DFT results

1. alpha-quartz SiO2, vacancy–tin defect pair (v_{O}–Sn_{Si}), charge -1, spin 1/2, about C1 symmetry, nucleus: O with 2 Si at 1.60 to 1.64 Å, 3.5 Å from the atom with the most spin: HSE06 isotropic hyperfine interaction with the oxygen-17 nucleus -32.4 MHz, anisotropic ¹⁷O hyperfine coupling constant b (A∥ = a + 2b) -2.16 MHz, quadrupolar coupling constant χ of oxygen-17 -5.42 MHz, electric field gradient asymmetry parameter 0.13, Voronoi spin population of the atom 0.014 electrons, atomic s spin population ρ_s (PAW sphere) 0.003 electrons
2. monoclinic HfO2 (space group P21/c), Si on Hf's site, charge +1, spin 1/2, about C1 symmetry, nucleus: O with 3 Hf at 2.07 to 2.19 Å and 1 O at 2.19 Å, with the most spin: r2SCAN on HSE06 geometries (remark: in a test radical the isotropic part was over 25% off the all-electron value) isotropic hyperfine interaction with the oxygen-17 nucleus -93.1 MHz, anisotropic ¹⁷O hyperfine coupling constant b (A∥ = a + 2b) -78.0 MHz